DFT results

*COOH → *CO$_{2}$ + *H on Mo$_{5}$Si$_{3}$(110) (Si-terminated) by harmonic transition-state theory on r2SCAN+rVV10//rev-vdW-DF2 (remark: the same calculation in rev-vdW-DF2 missed its lab check on barriers) => log₁₀ of the forward rate constant k$_{f}$ (s⁻¹) at 200 °C 3.8, log₁₀ of the forward rate constant k$_{f}$ (s⁻¹) at 300 °C 5.4, log₁₀ of the forward rate constant k$_{f}$ (s⁻¹) at 400 °C 6.5, log10(k$_{rev}$/s⁻¹) at 300 °C, per site at unit coverages 1.3
one-layer-thick MoS$_{2}$ with 2.9 × 10¹⁴ S atoms/cm² each replaced by 2 O, reaction S(surface) + 2 H2O(g) → 2 O(surface) + H2S(g) + H2(g), lateral cell area of 1.40 nm² by RPBE//r2SCAN+rVV10 (remark: not checked against measurements; a rebuilt layer, which a real surface needn't reach; this coverage is unstable against its neighbours, or a lower structure was missed) => mean energy of reaction for building up this coverage from zero 3.01 eV, average reaction energy from 0.7 per nm² to this coverage 3.02 eV